Computed values

At the DFT-r2SCAN level, PdSi [Pnma] (MnP-type structure, axes b < a < c, in shear on (001) along [010], other stresses relaxed) (remark: the structure may change to another form before the highest stress; past the first instability in r2SCAN) shows a length of the most stretched Pd–Pd bond at 31.5% shear strain of 3.579 angstrom.